Crystal & Symmetry & Case & Method & Remark & Result \\
\hline
orthorhombic FeBiO4 & Cmmm, No. 65 & V_Fe⁰, 24-atom cell & r2SCAN & - & electronic density of states near the Fermi level (within about 0.4 eV) 0.133 states/eV per atom; spin polarization near the Fermi level 23.41 %; total magnetic moment per cell 11.51 μ_B; largest atomic spin magnetic moment 3.994 μ_B \\
IrB3 & P-6m2 & (11-20) surface, 7.3 Å film & LDA & - & electronic density of states near the Fermi level (within about 0.2 eV) 0.413 states/eV per atom \\
CaPtAl2 & - & (11-20) thin film, about 9 Å thick (on the ordered crystal's own axes), with In for the outermost Al & HSE06 & - & electronic density of states near the Fermi level (within about 0.2 eV) 0.421 states/eV per atom \\
NaAlF4 & Cmcm & - & HSEsol & - & computed bandgap 9.12 eV \\
tetragonal Pd5SnGe & P4/mmm, No. 123 & V_Pd⁰ (12-fold site), 28-atom cell & r2SCAN & - & average outward displacement of the defect's nearest neighbors -0.028 angstrom; maximum host-atom displacement Δr_max 0.041 angstrom \\
trigonal MgCd2STe2 & P3m1, No. 156 & - & WC & - & hole conductivity effective mass (directional harmonic mean) 0.216 m_0 \\
pyrite-type GeN2 & Pa-3, No. 205 & S_Ge, 1 in 8 & r2SCAN & - & cell length a 4.709 angstrom; avg. dopant–NN distance (6 neighbors) 2.077 angstrom; lattice volume change on a per-atom basis 1.674 % \\
monoclinic Hf3Pd4Ge2Si2 & C2/m, No. 12 & Ta_Hf (13-fold site), 1 in 9 & r²SCAN+SOC & doubtful: it includes the strain energy of another functional's geometry & substitution energy 1.70 eV \\